Calculated properties

When MeOH adsorbed on diamond(111), with one H on each top C atom (coverage 1.14 per nm², intact) is calculated with ωB97M-V//r2SCAN+rVV10 (remark: not checked against measurements), the E$_{ads}$ (negative for stable adsorption) is -0.22 eV.

When the gas-phase dissociative electron attachment e⁻ + Hf(GeH3)(NMe2)3 → Hf(NMe2)3 + GeH3⁻ is calculated with r2SCAN-D4//ωB97X-D3(BJ) (remark: not checked against measurements), the E$_{th}$ (thermochemical, 0 K) is 1.46 eV.

When an O atom (bonded to 1 In, 2 Ga and 1 Zn; to 1 In, 1 Ga and 1 Zn without the defect; 3.16 Å from the defect) at interstitial H (charge -1; as a hydroxyl; nearest metals Ga at 2.4 Å, Zn at 2.6 Å, In at 2.8 Å, Ga at 3.0 Å and Ga at 3.1 Å) in a-In–Ga–Zn–O with cation ratio In:Ga:Zn = 2:3:1 is calculated with HSE06 on r2SCAN geometries (remark: such values missed their lab check; a learned potential made the glass; metals trap two of the electrons, and in HSE06 such forms are almost never as stable as charge +1; includes a lasting rearrangement of the glass), the electric quadrupole coupling constant C_Q of the O-17 nucleus is 3.43 MHz.

We ran r2SCAN+rVV10 on rev-vdW-DF2 geometries on an ordered monolayer of the amine C8H19N (R-NH2 → RNH2*, R = octyl) on bare RuO2(110) (2.55 molecules per nm², 1 per cell) (remark: not checked against measurements; r2SCAN+rVV10's magnetism here may be an artefact; without spin, though the layer may be magnetic) and found that its average reaction energy per adsorbate (uncoated surface and gas as reference, negative = favourable) is -2.86 eV.

We ran a mean-field microkinetic model on rev-vdW-DF2 (worse than guessing on published processes) on Ti(CH$_3$CH(CH$_3$)O)4/SiH$_2$Cl$_2$ thermal ALD of Ti$_5$Si$_3$ on Si/Ti-terminated Ti$_5$Si$_3$(0001) (doses: 10 Pa for 2 s then 100 Pa for 10 s, with 5 s purges) (remark: this model missed its lab check; the model has no sink for the precursor's carbon, so any that stays limits growth; some by-products' volatility is assumed; etching; that may be false, as this functional puts deposition too far uphill; the amount may depend on the film's assumed reach) and found that its net growth per cycle (GPC) of Si at 300 °C is -5.6 atoms/nm², its net growth per cycle (GPC) of Ti at 300 °C is -9.4 atoms/nm², its net growth per cycle (GPC) of Si at 400 °C is -5.6 atoms/nm² and its net growth per cycle (GPC) of Ti at 400 °C is -9.4 atoms/nm².

When a C atom (bonded to 2 H and 2 C; one of 2 alike) of intact adsorbed butanal on OH-terminated m-ZrO$_2$($\bar{1}$11) (4.5 bridging OH nm⁻²) (0.75 nm⁻² coverage) is calculated with r2SCAN ΔSCF on r2SCAN+rVV10 geometries (remark: its lab check passed, but had no case like this; a bond of the surface opens), the binding energy E$_b$ of the carbon 1s level with respect to the vacuum level of the surface without adsorbates (calibrated to one measured line) is 289.68 eV.

When an O atom (bonded to 3 In; 3.32 Å from the defect) at interstitial H (charge -1; as H on metal; nearest metals In at 1.7 Å, In at 2.2 Å, In at 2.6 Å, In at 2.8 Å and In at 2.9 Å) in amorphous-phase In$_2$O$_3$ is calculated with LAK on r2SCAN geometries (remark: such values missed their lab check; a learned potential made the glass; usually not the lowest form at this charge), the electric quadrupole coupling constant C_Q of the O-17 nucleus is 3.97 MHz.

We ran r2SCAN+rVV10//rev-vdW-DF2 on Al(C$_2$H$_5$)(acac) adsorbed on Al/Ru-terminated RuAl(110) (acac: acetylacetonate) (remark: the same calculation in rev-vdW-DF2 missed its lab check; the slab's lower magnetic state isn't used) and found that its formation energy w.r.t. Al(s) + CH$_4$(g) + H$_2$O(g) + H$_2$(g) is 3.04 eV.

When SnO$_2$ (P42/mnm) heavily doped with I to 1.1×10²¹ cm⁻³ (2.08% substitution of O) (q = 0 dopants in a periodic supercell, undoped-host r2SCAN lattice parameters, site symmetry C$_s$, scalar-relativistic) is calculated with HSE06 on r2SCAN geometries (remark: not checked against measurements; another form is close in energy, and other methods may prefer it), the number of conduction electrons per impurity atom is 1.

When a Ga atom (bonded to 4 O at 1.81 to 1.95 Å; 3.4 Å from the defect's centre; 3.6 Å into the amorphous InGaZnO4 from the interface) at an O vacancy with 2 N in place of 2 O beside it (charge 0; 1.0 Å into the amorphous InGaZnO4 from the interface) in a stack of amorphous InGaZnO$_4$ capped with amorphous SiO$_2$ is calculated with r2SCAN ΔSCF on HSE06 geometries (remark: atoms' shifts narrowly missed their lab check; one small model of the interface; includes a wider rearrangement of the stack), the Ga 2p BE shift vs. the same atom without the defect is 0.17 eV.

We ran HSE06 on r2SCAN geometries on an O atom (bonded to 1 In, 1 Ga and 2 Zn; 3.88 Å from the defect) at interstitial H (charge -1; as a hydroxyl; nearest metals Zn at 2.3 Å, Zn at 2.4 Å, Ga at 2.6 Å, In at 2.6 Å and In at 3.0 Å) in a-In–Ga–Zn–O with cation ratio In:Ga:Zn = 1:3:2 (remark: such values missed their lab check; a learned potential made the glass; metals trap two of the electrons, and in HSE06 such forms are almost never as stable as charge +1) and found that its electric quadrupole coupling constant C_Q of the O-17 nucleus is 2.38 MHz.

We ran PBE0-D3(BJ)//ωB97X-D3(BJ) on the gas-phase dissociative ionization e⁻ + TaO(OH)(OtBu)2 → TaO(OH)(OtBu) + OtBu⁺ (rearranged) + 2 e⁻ (remark: not checked against measurements) and found that its E$_{th}$ (thermochemical, 0 K) is 10.94 eV.

We ran PBEsol on C diffusion along the coincidence interface of Rh(111) with N-terminated wurtzite AlN(000-1) (near-coincidence 4:3 cell, rotated through 30°, AlN layer under -0.1% and -0.1% in-plane strain) (remark: the same calculation in r2SCAN missed its lab check; an idealized interface) and found that its C_i migration barrier, [$\bar{1}$01] direction is 1.40 eV and its C_i migration barrier, [1$\bar{2}$1] direction is 1.40 eV.

We ran r2SCAN-D4//ωB97X-D3(BJ) on the reactant complex of the gas-phase protolysis Ti(NH2)2Cl2 + NH3 → Ti(NH2)3Cl + HCl (singlet) (remark: not checked against measurements) and found that its enthalpy change from the free reactants at 298 K is -56.9 kJ/mol.

When a C atom (in C3H9OSi; bonded to 3 H and Si) of the adsorbed product of the step O-H* + SiHMe(OEt)2 → O-SiHMe(OEt)* + EtOH on amorphous SiO$_2$ with 4.1 OH groups/nm² (0.69 nm⁻² coverage) is calculated with r2SCAN on r2SCAN+rVV10 geometries (remark: one small patch, and a learned potential made the glass; the surface is metastable, as it has a lower form; the product may have lower forms), the ground-state Bader charge of C is -0.71 e, the Bader charge of C with the core hole (hole charge included) is -1.41 e and the adsorbate Bader electron gain in the core-hole state (overstates charge transfer) is 0.08.

When amorphous indium gallium zinc oxide (In:Ga:Zn = 4:1:1 in atomic ratio) with interstitial oxygen is calculated with HISS (remark: a learned potential made the glass; not checked against measurements; it may sooner change its charge at most sites; a lower hop is often missed), the standard deviation over sites of the lowest single-hop barrier (charge -2, the spare oxide ion moves on) is 0.54 eV and the standard deviation over sites of the lowest single-hop barrier (charge 0, the O-O bond passes to another pair of O) is 0.19 eV.

When the reaction O(surface) + 2 HCl(g) → 2 Cl(surface) + H2O(g) on initially bare hexagonal La2O3(0001), after replacing 5.8 O per nm² by 2 Cl each (1.20 nm² cell) is calculated with RPBE//r2SCAN+rVV10 (remark: not checked against measurements; a rebuilt layer, which a real surface needn't reach), the mean ΔE$_{rxn}$ from zero up to this coverage is -2.41 eV and the average reaction energy from 3.3 per nm² to this coverage is -2.27 eV.

When an O atom (neighbours Ga at 1.88 Å (which has 4 O), Zn at 1.96 Å (4 O), Zn at 2.09 Å (4 O), Zn at 2.18 Å (4 O); 2.66 Å from the defect) at an O vacancy (charge +2; the missing O was bonded to 1 Ga and 2 Zn; nearest metals Zn at 2.3 Å, Zn at 2.6 Å, Zn at 2.7 Å, Zn at 2.7 Å and Ga at 3.1 Å) in amorphous oxide of Ga and Zn in the atomic ratio 1:5 (broadening of 1 eV, energy axis shifted so the ZnO peak matches experiment) is calculated with r2SCAN with a full core hole (remark: such values missed their lab check; a learned potential made the glass; includes a lasting rearrangement of the glass), the photon energy at which the O K-edge absorption cross section first reaches 0.25 Mb is 531.95 eV, the normalized first moment of the O K-edge XAS spectrum over 528–548 eV is 538.60 eV, the energy position of peak 1 of 3 in the O K-edge X-ray absorption near-edge structure is 533.4 eV, the photon energy of O K-edge absorption peak 2 of 3 is 535.1 eV and the oxygen K-edge NEXAFS peak position (3rd peak out of 3) is 542.6 eV.

We ran HSE06 on a Si atom (bonded to 3 C at 1.87 to 1.90 Å and 1 S at 2.27 Å; bonded to the added S; 0.8 Å into the 4H-SiC from the interface at the Si face (0001) of 4H-SiC) at a Si dangling bond (backed by three C) with added SH (charge 0; 0.8 Å into the amorphous SiO2 from the interface at the Si face (0001) of 4H-SiC) in a stack of SiO$_2$ on the {0001} faces of 4H-SiC (remark: one small model of the interface) and found that its IAO atomic charge of silicon in the electronic ground state is 0.98 e.

We ran r2SCAN on a Zn atom (bonded to 4 O; 3.04 Å from the defect) at interstitial H (charge +1; as a hydroxyl; nearest metals Zn at 2.3 Å, Zn at 2.4 Å, Zn at 2.6 Å, In at 2.8 Å and Zn at 3.0 Å) in a-In–Ga–Zn–O with cation ratio In:Ga:Zn = 5:1:3 (remark: such values missed their lab check; a learned potential made the glass; the sign means little, as η is near 1) and found that its C_Q(⁶⁷Zn) is -13.5 MHz and its electric field gradient asymmetry parameter is 0.91.

When a defect pair of an O vacancy and substitutional F on the O site (VO–FO) in α-quartz GeO$_2$ (charge -1, atom: O with 2 Ge at 1.73 to 1.82 Å, 2.8 Å from the defect) is calculated with r2SCAN (remark: the vacancy's electrons may be shared out unevenly), the ground-state Bader charge of O is -1.27 e and the shift in the QTAIM atomic charge of O from its value in the defect-free crystal is -0.01 e.

We ran HSE06 on r2SCAN geometries on an O atom (bonded to 2 In and 2 Zn; 3.28 Å from the defect) at an O vacancy with one H 4.1 Å away (charge -1; as H on metal; the missing O was bonded to 1 In and 3 Zn; the metals nearest to the vacant site are In at 1.4 Å, Zn at 1.8 Å, Zn at 2.1 Å, Zn at 2.7 Å and Zn at 3.3 Å) in amorphous In-Zn oxide (In:Zn = 1:3) (remark: such values missed their lab check; a learned potential made the glass; it may ionize in a larger cell; metals trap two of the electrons, and in HSE06 such forms are almost never as stable as charge +1; the sign means little, as η is near 1) and found that its electric quadrupole coupling constant C_Q of the O-17 nucleus is 2.56 MHz.

We ran RPBE on Ni substituting for Si at the coincidence interface of Si-terminated CoSi2(111) with β-Si3N4(0001) (one solute atom per 0.49 nm², matched at 4:1 surface cells, rotated by 0°, Si3N4 strained by -1.2% and -1.2%) (remark: not checked against measurements; an idealized interface, with no sites tried inside the Si3N4; depends on the coverage, as the cell is narrow) and found that its E$_{seg}$ at the most stable segregation site, relative to a substitutional site in bulk CoSi$_2$ (negative if bound) is -0.33 eV.

When a defect pair of substitutional Ta on the Hf site and substitutional Lu on the Hf site (TaHf–LuHf) in m-HfO$_2$ (charge +1, spin 1/2, about C1 symmetry, nucleus: Ta with 7 O at 1.91 to 2.21 Å, part of the defect, 3.71 Å from the atom with the most spin) is calculated with DD-PBE0 on HSE06 geometries, the atomic spin population (Voronoi partitioning) is -0.001 electrons.

We ran PBE0-D3(BJ)/SMD//B3LYP-D4 on the aqueous cleavage of the Ga-P bond of Ga(OH)2(H2O)-PH2 (a cluster model of GaP) by HF (3 further explicit waters, etchant at 1 mol/L, direct path with no adduct) (remark: this method missed its lab check; includes the metal's uptake of water; the metal may hold too few waters) and found that its Gibbs energy change ΔG for forming the prereaction complex from the separated reactants at 25 °C is -20.3 kJ/mol, its free energy ΔG at 25 °C of the first activated complex, for transfer of H, taking the separated reactants as zero is 28.0 kJ/mol, its ΔG(intermediate) vs. separated reactants (bond intact, no new ligand on the metal except H2O, 25 °C) is 9.2 kJ/mol, its Gibbs energy of the second transition state relative to the separated reactants (Ga-F forms, Ga-P breaks and H transfer, 25 °C) is 35.6 kJ/mol and its relative Gibbs energy of the post-reaction complex (25 °C, separated reactants as zero) is -27.2 kJ/mol.

When the ligand transfer F* + In(CH3)3 → CH3* + InF(CH3)2, which hands CH3 to a top Mg atom (originally bonded to 5 F) on MgF$_2$ surface with (110) orientation (1.58 nm² surface cell) is calculated with ωB97M-V//r2SCAN+rVV10 (remark: not checked against measurements), the binding energy of the reactant on the surface before reaction (negative if bound) is -1.18 eV.

We ran LAK on r2SCAN geometries on a Ga atom (bonded to 4 O; 1.94 Å from the defect) at an O vacancy (charge +2; the missing O was bonded to 2 Ga and 2 Zn; nearest metals Ga at 1.9 Å, Zn at 2.4 Å, Ga at 2.4 Å, Zn at 2.5 Å and Zn at 3.6 Å) in a-In–Ga–Zn–O with cation ratio In:Ga:Zn = 2:1:3 (remark: such values missed their lab check; a learned potential made the glass; includes a lasting rearrangement of the glass) and found that its ⁷¹Ga quadrupole coupling constant (C_Q) is 27.0 MHz.

We ran r2SCAN with semicore states on an O atom (bonded to 3 In and 1 Zn at 1.97 to 2.28 Å) in amorphous oxide of In and Zn in the atomic ratio 2:1 (defect-free quenched configuration #8) (remark: such values missed their lab check; a learned potential made the glass) and found that its electric quadrupole coupling constant C_Q of the O-17 nucleus is -2.11 MHz.

When adsorbed OH on the rhodium (111) surface already bearing 1.9 methylcyclopentadienyl groups per square nanometer (surface cell area 1.57 nm²) is calculated with rev-vdW-DF2, the net QTAIM charge on the adsorbate is -0.48 e, the change in work function due to adsorption is 0.01 eV and the harmonic ν$_{max}$ of the adsorbate is 3525 cm⁻¹.

When bulk GaN (P63mc) in which arsenic occupies 6.25% of the nitrogen positions (impurity density 2.7×10²¹ cm⁻³) (neutral dopants arranged periodically, fixed undoped r2SCAN cell, without spin-orbit interaction) is calculated with TASK on r2SCAN geometries (remark: not checked against measurements; the valence band edge is ill-defined), the dopant-induced energy shift of the lowest-lying state split from the valence-band edge is -0.233 eV, the SW of the lowest VBM sublevel is 61 %, the energy shift upon doping of the second-lowest component of the split valence band maximum is 1.226 eV and the Bloch spectral weight of the second level of the split VBM in order of increasing energy is 30 %.

We ran r2SCAN on an O atom (bonded to 1 In and 2 Zn; 2.87 Å from the defect) at interstitial H (charge +1; as a hydroxyl; nearest metals In at 2.4 Å, Zn at 2.4 Å, In at 2.7 Å, Zn at 2.7 Å and In at 2.7 Å) in amorphous In-Zn oxide (In:Zn = 1:1) (remark: such values missed their lab check; a learned potential made the glass; the sign means little, as η is near 1) and found that its electric quadrupole coupling constant C_Q of the O-17 nucleus is 3.80 MHz and its electric field gradient asymmetry parameter is 0.98.

When an O atom (bonded to 1 Ga and 2 Zn; 2.66 Å from the defect) at interstitial H (charge -1; as H on metal; nearest metals Ga at 1.6 Å, Zn at 2.2 Å, Zn at 2.8 Å, Ga at 2.9 Å and Ga at 3.0 Å) in amorphous oxide of Ga and Zn in the atomic ratio 5:1 is calculated with LAK on r2SCAN geometries (remark: such values missed their lab check; a learned potential made the glass; usually not the lowest form at this charge), the electric quadrupole coupling constant C_Q of the O-17 nucleus is 5.20 MHz.